According to PBEsol+DMFT, a (111)-cut slab of Pt (about 9 Å thick, with palladium in place of the outermost platinum) has a largest lasting moment of a d shell in the paramagnet of 0.095 μB, a largest instantaneous moment of a d shell of 0.700 μB and a mass enhancement of the quasiparticles of 1.084. According to PBEsol+DMFT, a substitutional Ge impurity at the Sb site (GeSb) in PdNiSb (#216) (1 in every 8 substituted) has a largest lasting moment of a d shell in the paramagnet of 0.084 μB and a largest instantaneous moment of a d shell of 0.978 μB. At the PBEsol+DMFT level, a neutral Nb-site vacancy (VNb) in Ta$_{2}$NbO$_{6}$ (#136) (36-site supercell) shows a largest lasting moment of a d shell in the paramagnet of 0.308 μB and a largest instantaneous moment of a d shell of 1.423 μB. According to PBEsol+DMFT, HfTa$_{5}$Mn$_{6}$ (#65) has a largest lasting moment of a d shell in the paramagnet of 0.172 μB, a largest instantaneous moment of a d shell of 1.760 μB and a mass enhancement of the quasiparticles of 1.238. At the PBEsol+DMFT level, the (110) face of ScRuIn (#107) (4.7 Å thick film) shows a largest lasting moment of a d shell in the paramagnet of 0.139 μB, a largest instantaneous moment of a d shell of 1.489 μB and a mass enhancement of the quasiparticles of 1.108. At the PBEsol+DMFT level, Cr$_{4}$AuGaC$_{2}$ (#187) shows a largest lasting moment of a d shell in the paramagnet of 0.524 μB, a largest instantaneous moment of a d shell of 2.010 μB and a mass enhancement of the quasiparticles of 1.395. At the PBEsol+DMFT level, a substitutional Ca impurity at the Na site (CaNa) (site 1 of 2) in Na$_{2}$InRhO$_{4}$ (#10) (1 in every 8 substituted) shows a largest lasting moment of a d shell in the paramagnet of 0.893 μB and a largest instantaneous moment of a d shell of 1.176 μB. According to PBEsol+DMFT, a neutral Ta-site vacancy (VTa) (site 1 of 2) in Ta$_{3}$NiS$_{6}$ (#182) (40-site supercell) has a largest lasting moment of a d shell in the paramagnet of 0.602 μB and a largest instantaneous moment of a d shell of 1.119 μB. At the PBEsol+DMFT level, Hg$_{2}$NiTeO$_{6}$ (#148) (remark: not the ground state) shows a largest lasting moment of a d shell in the paramagnet of 1.865 μB and a largest instantaneous moment of a d shell of 1.903 μB. At the PBEsol+DMFT level, a substitutional Ni impurity at the Fe site (NiFe) (site 4 of 4) in Fe$_{13}$Co$_{2}$Pt (#123) (Ni doping level: 7.69%) shows a largest lasting moment of a d shell in the paramagnet of 2.290 μB and a largest instantaneous moment of a d shell of 2.612 μB. At the PBEsol+DMFT level, a neutral Ti-site vacancy (VTi) in Ti$_{2}$TaNbCo$_{12}$ (#123) (32-site supercell) shows a largest lasting moment of a d shell in the paramagnet of 0.473 μB and a largest instantaneous moment of a d shell of 1.736 μB. According to PBEsol+DMFT, LaMn$_{7}$O$_{12}$ (#204) has a largest lasting moment of a d shell in the paramagnet of 3.957 μB and a largest instantaneous moment of a d shell of 4.035 μB. At the PBEsol+DMFT level, MnCo$_{5}$Al$_{4}$ (#123) shows a largest lasting moment of a d shell in the paramagnet of 3.383 μB and a largest instantaneous moment of a d shell of 3.578 μB. According to PBEsol+DMFT, Ti4Co16CuNi3 (P-43m) has a largest lasting moment of a d shell in the paramagnet of 0.511 μB, a largest instantaneous moment of a d shell of 1.617 μB and a mass enhancement of the quasiparticles of 1.898. At the PBEsol+DMFT level, the (11$\bar{2}$0) face of Mn$_{2}$Fe$_{2}$Co (#160) (3.6 Å thick film) shows a largest lasting moment of a d shell in the paramagnet of 3.565 μB and a largest instantaneous moment of a d shell of 3.717 μB. At the PBEsol+DMFT level, Pb$_{2}$CuO$_{3}$ (#71) shows a largest lasting moment of a d shell in the paramagnet of 0.075 μB, a largest instantaneous moment of a d shell of 0.702 μB and a mass enhancement of the quasiparticles of 1.234. At the PBEsol+DMFT level, a substitutional Mo impurity at the vanadium site (Mo$_{V}$) in VSe (#63) (1 in every 16 substituted) shows a largest lasting moment of a d shell in the paramagnet of 2.933 μB and a largest instantaneous moment of a d shell of 3.092 μB. According to PBEsol+DMFT, V3S5 (P-1) has a largest lasting moment of a d shell in the paramagnet of 1.914 μB and a largest instantaneous moment of a d shell of 2.387 μB. At the PBEsol+DMFT level, Fe$_{5}$Ag$_{4}$Ni (#47) shows a largest lasting moment of a d shell in the paramagnet of 2.599 μB and a largest instantaneous moment of a d shell of 2.760 μB. At the PBEsol+DMFT level, Ca$_{2}$Cu$_{3}$O$_{5}$ (#65) shows a largest lasting moment of a d shell in the paramagnet of 0.345 μB, a largest instantaneous moment of a d shell of 0.906 μB and a mass enhancement of the quasiparticles of 3.152. According to PBEsol+DMFT, kagome FeGe has a largest lasting moment of a d shell in the paramagnet of 1.014 μB and a largest instantaneous moment of a d shell of 1.915 μB. According to PBEsol+DMFT, a neutral Co-site vacancy (VCo) (next to 12 Co) in CrCo$_{7}$ (#225) (32-site supercell) has a largest lasting moment of a d shell in the paramagnet of 1.209 μB and a largest instantaneous moment of a d shell of 2.464 μB. According to PBEsol+DMFT, C15 LaFe$_{2}$ (#227) has a largest lasting moment of a d shell in the paramagnet of 1.813 μB and a largest instantaneous moment of a d shell of 2.394 μB. At the PBEsol+DMFT level, a substitutional Se impurity at the Cl site (SeCl) (site 5 of 6) in Li$_{2}$AgMnCl$_{6}$ (#1) (Se doping level: 5.56%) shows a largest lasting moment of a d shell in the paramagnet of 4.630 μB and a largest instantaneous moment of a d shell of 4.672 μB. At the PBEsol+DMFT level, a substitutional Ge impurity at the Mn site (GeMn) (4-fold site) in CuMn$_{5}$S$_{8}$ (#119) (1 in every 10 substituted) shows a largest lasting moment of a d shell in the paramagnet of 3.910 μB and a largest instantaneous moment of a d shell of 4.032 μB. At the PBEsol+DMFT level, the (100) surface of Mn2ZrGe2 (I4/mmm) (5.6 Å film) shows a largest lasting moment of a d shell in the paramagnet of 3.580 μB and a largest instantaneous moment of a d shell of 3.712 μB. According to PBEsol+DMFT, a substitutional Zn impurity at the Ni site (ZnNi) in cubic SrNiO$_{3}$ (1 in every 8 substituted) has a largest lasting moment of a d shell in the paramagnet of 0.100 μB and a largest instantaneous moment of a d shell of 1.213 μB. According to PBEsol+DMFT, the (010) face of AgTl$_{2}$CrCl$_{6}$ (#12) (6.9 Å thick film) has a largest lasting moment of a d shell in the paramagnet of 3.052 μB and a largest instantaneous moment of a d shell of 3.212 μB. According to PBEsol+DMFT, ZrV$_{2}$N (#129) has a largest lasting moment of a d shell in the paramagnet of 0.427 μB, a largest instantaneous moment of a d shell of 1.933 μB and a mass enhancement of the quasiparticles of 1.356. According to PBEsol+DMFT, a substitutional Cl impurity at the O site (Cl$_{O}$) (site 1 of 2) in Ca$_{2}$VO$_{3}$ (#71) (1 in every 24 substituted) has a largest lasting moment of a d shell in the paramagnet of 3.844 μB and a largest instantaneous moment of a d shell of 3.888 μB. According to PBEsol+DMFT, a neutral Co-site vacancy (VCo) in Mg$_{2}$RuCoSb$_{2}$ (#15) (24-site supercell) has a largest lasting moment of a d shell in the paramagnet of 0.288 μB and a largest instantaneous moment of a d shell of 1.399 μB. According to PBEsol+DMFT, a neutral Fe-on-Al antisite (FeAl) (site 1 of 2) in FeCo$_{4}$Al$_{3}$ (#123) (32-site supercell) has a largest lasting moment of a d shell in the paramagnet of 2.529 μB and a largest instantaneous moment of a d shell of 2.753 μB.